Task: estimate the DD-RSH-CAM result for Si incorporated on the As sublattice (SiAs) in InAl3As4 [P-43m] (an ordered alloy).
Answer: r_min(Si–Al), charge state q = 0 2.44 Å and Δr(Si) from the lattice site, q = 0 0.09 Å